Compound  Space group  System  Theory  Remark  Result
AgCd<sub>2</sub>GaO<sub>4</sub> (100) surface  I-42m  7.7 Å slab  DFT-LDA  -  theoretical band gap 0.5 eV
Pd<sub>23</sub>SiIn<sub>8</sub>  I-4m2  -  optB88-vdW  -  density of electronic states g(E) within roughly 0.4 eV on either side of the Fermi level 0.433 states/eV per atom
H6AsNO4  I-42d  S substituting for N, 1 in 4  GGA-PBEsol  doubtful: the cell's symmetry or starting geometry may have kept it from a lower structure  highest spin magnetic moment among all atomic sites 0.160 Bohr magnetons
Sc<sub>5</sub>BiTe<sub>4</sub> (010) surface  Immm  11.7 Å slab  DFT-LDA  doubtful: it includes the strain energy of another functional's geometry  surface energy 0.5 J m⁻²
Sr<sub>3</sub>CaHf<sub>4</sub>O<sub>12</sub>  Pm  point defect Zr<sub>Hf</sub> (site 1 of 2), 1-in-8 replacement  r2SCAN+D3(BJ)-ATM  -  theoretical largest gap near E<sub>F</sub> 4.751 eV; theoretical highest occupied to lowest unoccupied eigenvalue gap 4.751 eV
Sc<sub>2</sub>Pt<sub>4</sub>AlGe (010) surface  Amm2  8.8 Å slab  optB88-vdW  -  electron work function 3.9 eV
CsLiSeO<sub>4</sub> (110) surface  F-43m  11.5 Å slab  HSE06 hybrid DFT  -  conduction band minimum below the vacuum level 1.6 eV
CaYS<sub>2</sub> (11-20) surface  P6<sub>3</sub>/mmc  5.8 Å slab  r2SCAN meta-GGA  -  electron work function 2.5 eV
Mn<sub>3</sub>ZnC<sub>2</sub>  P6<sub>3</sub>/mmc  point defect Ni<sub>Mn</sub> (3-fold site), 1-in-24 replacement  MACE-MPA-0 (machine-learned potential)  -  substitutional energy 0.5 eV
Sr<sub>4</sub>RhAg  -  (010) surface slab, ~14 Å thick, indexed on the ordered crystal's axes  HSE06 hybrid DFT  -  electron work function 2.6 eV
KTiS<sub>2</sub>  R3m  point defect Va<sub>Ti</sub><sup>0</sup>, calculated in a cell of 28 atoms  vdW-DF3-opt1  -  density of electronic states g(E) within roughly 0.4 eV on either side of the Fermi level 0.421 states/eV per atom
Y3Au4Ga2  C2/m  (001) surface, 7.7 Å film  r2SCAN meta-GGA  -  density of electronic states g(E) within roughly 0.2 eV on either side of the Fermi level 0.686 states/eV per atom
Sc4Nb6Ge5As  P1  middle pair  PET-OMAD-S (machine-learned potential)  -  E(pair) − E(isolated defects) 0.013 eV
ordered Sr<sub>0.2</sub>Ca<sub>0.8</sub>O  C2/m  point defect P<sub>O</sub> (next to 4 Ca and 2 Sr), 1-in-15 replacement  AM05  -  total spin moment per cell 0.999 Bohr magnetons; highest spin magnetic moment among all atomic sites 0.312 Bohr magnetons
Au<sub>5</sub>Ag<sub>3</sub>In<sub>6</sub>Sn<sub>2</sub>  Pmm2  point defect Au<sub>In</sub><sup>0</sup> (site 4 of 4), calculated in a cell of 32 atoms  r2SCAN meta-GGA  -  density of electronic states g(E) within roughly 0.4 eV on either side of the Fermi level 0.323 states/eV per atom
Ti<sub>7</sub>Rh  Immm  -  PBEsol+DMFT  -  maximum long-time d-shell magnetic moment in the paramagnetic phase 0.226 Bohr magnetons; highest instantaneous on-site magnetic moment of the d electrons 1.685 Bohr magnetons; mass enhancement m*/m 1.232
La<sub>2</sub>RuCo<sub>3</sub>  P6<sub>3</sub>/mmc  -  HSE06 hybrid DFT  doubtful: it includes the strain energy of another functional's geometry  E<sub>form</sub> 0.4 eV atom⁻¹
Pd5Se2  C2/c  (001) surface, 10.9 Å film  optB88-vdW  doubtful: it includes the strain energy of another functional's geometry  surface energy 0.9 J m⁻²
D022 WNi<sub>3</sub>  -  -  MACE-MPA-0 (machine-learned potential)  -  E<sub>form</sub> -0.1 eV atom⁻¹
Mg2IrZn2  C2/c  (001) surface, 9.9 Å film  r2SCAN-L  -  electron work function 3.9 eV
Sc<sub>3</sub>GaO  P6<sub>3</sub>/mmc  point defect Va<sub>Ga</sub><sup>0</sup>, calculated in a cell of 30 atoms  HSE06 hybrid DFT  -  density of electronic states g(E) within roughly 0.4 eV on either side of the Fermi level 0.735 states/eV per atom
ordered Hf<sub>0.5</sub>Ti<sub>0.5</sub>Se<sub>2</sub>  Imma  -  r2SCAN+rVV10  -  theoretical highest occupied to lowest unoccupied eigenvalue gap 0.000 eV
Mg3Zn2  C2/m  -  GGA-PBEsol  -  density of electronic states g(E) within roughly 0.4 eV on either side of the Fermi level 0.309 states/eV per atom
Pb<sub>8</sub>S<sub>4</sub>Se<sub>3</sub>Te  P-1  -  r2SCAN meta-GGA  -  lattice parameter a 4.329 angstrom; b lattice parameter 7.485 angstrom; lattice parameter c 15.01 angstrom